DFT results

Zr5VC2N4 (P-6m2, No. 187) by r2SCAN meta-GGA -> density 6.876 g/cm^3, mean nearest-neighbour distance 2.251 Å, length of lattice vector a 3.158 Å, unit-cell edge length c 16.42 Å, average distance from the V site to its 6 nearest neighbors 2.182 Å
ordered RbHgTe0.5Se0.5 (C2/m, No. 12) by r2SCAN meta-GGA -> density 4.943 g/cm^3, mean nearest-neighbour distance 2.838 Å, length of lattice vector a 19.48 Å, b-axis lattice constant 6.810 Å, unit-cell edge length c 8.689 Å, conventional-cell β 114.8 degrees
AuInGe2O6 (R3) by r2SCAN meta-GGA -> density 8.582 g/cm^3, mean nearest-neighbour distance 1.953 Å, length of lattice vector a 5.265 Å, unit-cell edge length c 13.37 Å, average distance from the Au site to its 3 nearest neighbors 2.260 Å
NbWRu6Si4 (I4/mmm, No. 139) by DFT (PBEsol) -> density 10.48 g/cm^3, mean nearest-neighbour distance 2.521 Å, length of lattice vector a 4.078 Å, unit-cell edge length c 18.98 Å, average bond length from W to its 12 closest atoms 2.803 Å, average bond length from Nb to its 12 closest atoms 2.803 Å
BeZn4S5 (I-4m2) by r2SCAN meta-GGA -> density 3.870 g/cm^3, mean nearest-neighbour distance 2.276 Å, length of lattice vector a 3.727 Å, unit-cell edge length c 26.62 Å, average distance from the S site to its 4 nearest neighbors 2.292 Å
TaNiCo4 (F-43m, No. 216) by r2SCAN meta-GGA -> density 11.05 g/cm^3, mean nearest-neighbour distance 2.462 Å, length of lattice vector a 6.587 Å, average bond length from Co to its 6 closest atoms 2.329 Å
ScAgSe2 (P2/m, No. 10) by r2SCAN meta-GGA -> density 5.422 g/cm^3, mean nearest-neighbour distance 2.632 Å, length of lattice vector a 6.808 Å, b-axis lattice constant 3.963 Å, unit-cell edge length c 7.058 Å, conventional-cell β 91.15 degrees; vs lab value: ScAgSe2 (orthorhombic, AgErSe2 type, P212121): density = 5.33 g/cm³ (X-ray density)
ZnCoP2O7 (P1) by DFT (PBEsol) (remark: doubtful) -> density 4.044 g/cm^3, length of lattice vector a 4.561 Å, b-axis lattice constant 5.056 Å, unit-cell edge length c 5.675 Å
TaMo2N (C2/m, No. 12) by r2SCAN meta-GGA -> density 11.88 g/cm^3, mean nearest-neighbour distance 2.122 Å, length of lattice vector a 8.900 Å, b-axis lattice constant 4.355 Å, unit-cell edge length c 2.827 Å, conventional-cell β 99.37 degrees
BaV2O6 (barium metavanadate) (C2/m, No. 12) by DFT (PBEsol) -> density 3.475 g/cm^3, mean nearest-neighbour distance 1.813 Å, length of lattice vector a 11.70 Å, b-axis lattice constant 3.732 Å, unit-cell edge length c 7.457 Å, conventional-cell β 100.3 degrees
CaGa2As2 (R-3m, No. 166) by r2SCAN meta-GGA -> density 4.762 g/cm^3, mean nearest-neighbour distance 2.582 Å, length of lattice vector a 3.991 Å, unit-cell edge length c 24.98 Å, average distance from the Ga site to its 4 nearest neighbors 2.499 Å; vs lab value: CaGa2As2 (trigonal): density = 4.793 g/cm³ (200 K, calculated from X-ray cell)
Mg2LiAg (Fm-3m) by r2SCAN meta-GGA -> density 3.704 g/cm^3, mean nearest-neighbour distance 2.876 Å, length of lattice vector a 6.642 Å, average distance from the Li site to its 8 nearest neighbors 2.876 Å